{"compound": "interstitial hydrogen close to the interface of SiO2 with the (11-20) face of 4H-SiC", "system": "0.1 Å from interface 1 in a-SiO2, bonded to 1 C for q = +1 and to 2 Si for q = -1", "method": "r²SCAN", "remark": "one site in one model; the same calculation in HSE06 missed its lab check", "+1/0 CTL referenced to the 4H-SiC VBM [eV]": 1.46}
{"compound": "non-crystalline Ga-Zn oxide of metal composition Ga:Zn = 1:2", "system": "O atom (neighbours Ga at 1.84 Å (which has 4 O), Zn at 1.91 Å (3 O), Zn at 1.92 Å (4 O); 3.41 Å from the defect) at an O vacancy (charge +2; the missing O was bonded to 1 Ga and 3 Zn; nearest metals Zn at 2.3 Å, Zn at 2.8 Å, Zn at 3.3 Å, Zn at 3.3 Å and Zn at 3.6 Å)", "method": "LAK ΔSCF on r2SCAN geometries", "remark": "not checked against measurements; a learned potential made the glass; includes a lasting rearrangement of the glass; without the cell's charged background, about 0.2 eV higher per unit of positive charge", "O 1s BE shift vs. mean O BE of the defect-free film [eV]": 0.27}
{"compound": "an extra Pt atom in amorphous Ru70Ta30", "system": "relaxed from the largest voids, mean over sites", "method": "r²SCAN", "remark": "this method missed its lab check; a learned potential made the glass; single hops understate the barrier to diffusion", "migration barrier of the lowest-energy single hop, relative to its starting site [eV]": 1.92}
{"compound": "substitutional Ir on the Ta site in amorphous Ta2N", "system": "sample mean, one value per site", "method": "RPBE on r2SCAN geometries", "remark": "not checked against measurements; a learned potential made the glass; other atoms move most in some hops; some hops don't start from their lowest state; only 1 site gave a value; sites were chosen for an easy hop of the host's atom", "vacancy-hop activation energy relative to Ta self-diffusion (migration barrier difference minus binding energy) [eV]": -1.84}
{"compound": "uncovered (110) face of molybdenum", "system": "C atom (bonded to 3 H and C) of intact adsorbed Pt(MeCp)Me3, adsorption density 0.89 nm⁻²", "method": "RPBE ΔSCF on r2SCAN+rVV10 geometries", "remark": "its lab check passed, but had no case like this; partly dissociated, with a bond stretched by over 18%", "binding energy of the C 1s photoemission line (zero at the Fermi level, calibrated using one measured line) [eV]": 285.00}
{"compound": "clean Co(0001) single-crystal surface", "system": "ordered monolayer of the thiol C18H38S (R-SH → RS* + ½ H2, R = octadecyl), 4.76 molecules/nm², 1 per cell", "method": "r2SCAN+rVV10 on rev-vdW-DF2 geometries", "remark": "not checked against measurements", "monolayer formation energy per molecule from the uncoated substrate and the vapor (negative values favorable) [eV]": -3.19, "WF of the uncoated surface [eV]": 5.10}
{"compound": "Si28B24N54C8H10 model of amorphous SiBCN with 8 at.% hydrogen", "system": "reaction B-C + HBr → B-Br + H-C of one molecule with one B-C bond, at one 1.55 Å bond picked as typical, with the attacked B bonded to 2 N and 1 C, and the leaving C to 2 B and 2 Si at angles of 99°, 111° and 118° to the bond, before the molecule comes", "method": "r2SCAN+rVV10", "remark": "the glass is a bond-switching model", "partial charge of the attacked boron from Bader analysis [e]": 2.18, "QTAIM charge of the leaving C atom [e]": -2.74}
{"compound": "β-Si3N4(0001) (NH2: 6.0 nm⁻², NH: 6.0 nm⁻²)", "system": "etch step (*N)2SiF2 + CHF3(g) → (*N)SiF3 + *N(CHF2) (CHF3 breaking the Si-N back bond; once the site has reacted with 1 HF; the site also has a dative bond to *NH2), periodic slab with a lateral area of 1.50 nm²", "method": "HSE06-D3(BJ)//r2SCAN+rVV10", "remark": "not checked against measurements", "reactant adsorption energy (negative if bound) [eV]": -0.42, "product energy relative to the separated reactants [eV]": 0.34}